Computed values

Task: estimate the DFT (r2SCAN) result for orthorhombic TiRh₆Al₅(010) surface (Cmmm) (t_film = 6.3 Å).
Answer: surface energy 1.97 J/m2

Q: What does hybrid DFT (HSE06) give for monoclinic Pd₂Au₃CuSn₆(110) surface (C2/m) (t_film = 12.3 Å)?
A: The density of states within about 0.2 eV of the Fermi level is 0.380 states/eV per atom.

Q: What does DFT (r2SCAN) give for trigonal Ru₃Ir₂Co(101̄0) surface (P3̄m1) (t_film = 9.2 Å)?
A: The surface energy is 2.92 J/m2.

Q: What does hybrid DFT (HSE06) give for zirconium on the lutetium site (Zr_Lu) in cubic LiLuPdGe (F4̄3m) (substituted fraction x = 1/8) (remark: doubtful: it includes the strain energy of another functional's geometry)?
A: The substitution energy is 0.97 eV.

Task: estimate the hybrid DFT (HSE06) result for rhombohedral Ga₅N₂As₂Sb(112̄0) surface (R3m) (t_film = 3.7 Å).
Answer: calculated smallest direct gap 2.408 eV

Q: What does optB88-vdW give for zinc on the gallium site (Zn_Ga) (site 1 of 3) in orthorhombic In₃Ga₃As₂Sb₄ (Pmm2) (substituted fraction x = 1/6)?
A: The substitution energy is 0.52 eV.

Q: What does DFT-PBEsol give for orthorhombic KNaPdSe₂(110) surface (Cmc2₁) (t_film = 14.3 Å)?
A: The surface energy is 0.86 J/m2.

Task: estimate the vdW-DF2 result for cubic K₂NaCuF₆ (Fm3̄m) (remark: not the ground state).
Answer: net moment 0.20 μB/atom

Task: estimate the DFT-PBEsol result for nickel on the tin site (Ni_Sn) in tetragonal cobalt distannide (I4/mcm) (6.25% Ni substitution).
Answer: density of states within about 0.4 eV of the Fermi level 0.712 states/eV per atom

Q: What does hybrid DFT (HSE06) give for Ta substituting for V in HfTiV2Ge2 (I4mm) (1 in 10)?
A: The density of states within about 0.4 eV of the Fermi level is 0.406 states/eV per atom.

Task: estimate the HISS+SOC result for orthorhombic CsOsNO₃(010) surface (Pnma) (t_film = 10.9 Å) (remark: doubtful: it includes the strain energy of another functional's geometry).
Answer: surface energy 0.11 J/m2

Q: What does DFT (r2SCAN) give for germanium on the indium site (Ge_In) (next to 3 Cu, 6 In and 2 Ni) in trigonal NiCuIn₃ (P3m1) (substituted fraction x = 1/18) (remark: doubtful)?
A: The density of states within about 0.4 eV of the Fermi level is 0.264 states/eV per atom.